Calculated properties

When LaCo3O6 [C2/m] is calculated with r2SCAN, the computed E$_{gap}$ is 1.9 eV.

We ran r2SCAN on Mg$_{6}$Cr$_{2}$S$_{9}$ [P-31m, No. 162] and found that its computed E$_{gap}$ is 1.8 eV.

We ran r2SCAN on CaSn$_{2}$As$_{2}$ [R-3m, No. 166] and found that its computed E$_{gap}$ is 0.0 eV.

When AlSbSe [Pm] is calculated with r2SCAN+rVV10, the computed E$_{gap}$ is 1.1 eV.

When Li5Ta3O10 [P-1] is calculated with HSE06, the computed E$_{gap}$ is 5.5 eV.

We ran r2SCAN on Cs$_{2}$Sn$_{2}$Te$_{3}$ [I2$_{1}$3, No. 199] and found that its computed E$_{gap}$ is 1.0 eV.

We ran r2SCAN on Ca₈MgNiPtCd [Imm2, #44] and found that its computed E$_{gap}$ is 0.0 eV.

We ran HSE06 on KLuMg$_{6}$Se$_{4}$S$_{4}$ [P-3m1, No. 164] and found that its computed E$_{gap}$ is 3.0 eV.

When Pt$_{2}$ThSe$_{4}$ [C2/m, No. 12] is calculated with r2SCAN+rVV10, the computed E$_{gap}$ is 0.5 eV.

We ran an optimally tuned hybrid with spin-orbit coupling on ScTaO$_{4}$ [P2$_{1}$/c, No. 14] and found that its computed E$_{gap}$ is 4.8 eV.

We ran HSE06 on CsRb$_{5}$BaSi$_{8}$O$_{20}$ [P1, No. 1] and found that its computed E$_{gap}$ is 5.9 eV.

When Ca$_{3}$GeTe$_{4}$ [R3m, No. 160] is calculated with HSE06, the computed E$_{gap}$ is 1.5 eV.

We ran r2SCAN on Si2O3Br2 [R3] and found that its computed E$_{gap}$ is 5.3 eV.

When zinc-blende MgO is calculated with HSE06, the computed E$_{gap}$ is 5.3 eV. In experiments on MgO (rock-salt, Fm-3m), the band gap is 7.8 eV (approximate).

When SnB2O5 [P21/c] is calculated with HSE06, the computed E$_{gap}$ is 3.8 eV.

We ran r2SCAN on MoGa$_{5}$ [I4/mcm, No. 140] and found that its computed E$_{gap}$ is 0.0 eV.

When Sr$_{3}$PbSeS$_{3}$ [P4/mmm, No. 123] is calculated with HSE06, the computed E$_{gap}$ is 1.6 eV.

We ran r2SCAN on XeCl$_{2}$ [I4/mmm, No. 139] and found that its computed E$_{gap}$ is 3.1 eV.

We ran HSE06 on KTaO$_{3}$ [Pm-3m, No. 221] and found that its computed E$_{gap}$ is 3.6 eV. As measured, KTaO3 (Pm-3m) has a band gap of 3.5 eV (perovskite, approximate).

When Si8BC8P [P3m1] is calculated with GW (G₀W₀@r2SCAN), the computed E$_{gap}$ is 1.8 eV.

When Rb6SnI8 [R-3] is calculated with HSE06, the computed E$_{gap}$ is 3.8 eV.

When PbRh2O4 [Pmmn] is calculated with r2SCAN, the computed E$_{gap}$ is 0.8 eV.

When B$_{2}$O$_{3}$ [Cm, No. 8] is calculated with HSE06, the computed E$_{gap}$ is 8.3 eV. As measured, B2O3 (amorphous) has an optical gap of 7.2 eV.

When Sr$_{2}$HgAs$_{2}$ [Cmc2$_{1}$, No. 36] is calculated with HSE06, the computed E$_{gap}$ is 0.7 eV.

We ran r2SCAN on ZnBeS$_{2}$ [R3m, No. 160] and found that its computed E$_{gap}$ is 3.3 eV.

We ran HSE06 on Lu$_{5}$AlTeO$_{12}$ [C2, No. 5] and found that its computed E$_{gap}$ is 4.7 eV.

When NaCuSb$_{2}$ [Pna2$_{1}$, No. 33] is calculated with HSE06, the computed E$_{gap}$ is 0.7 eV.

When CaSc$_{2}$O$_{4}$ [Fd-3m, No. 227] is calculated with r2SCAN, the computed E$_{gap}$ is 4.3 eV.

We ran HSE06 on ZrW$_{2}$N$_{4}$ [Pbcn, No. 60] and found that its computed E$_{gap}$ is 1.2 eV.

We ran r2SCAN+rVV10 on OF2 [Imm2] and found that its computed E$_{gap}$ is 3.0 eV.

We ran r2SCAN+rVV10 on Dy$_{4}$Mg$_{2}$ZrGeO$_{12}$ [P-1, No. 2] (remark: 4f levels left out) and found that its computed E$_{gap}$ is 5.3 eV.

We ran HSE06 on LiZnInN$_{2}$ [I2$_{1}$2$_{1}$2$_{1}$, No. 24] and found that its computed E$_{gap}$ is 1.1 eV.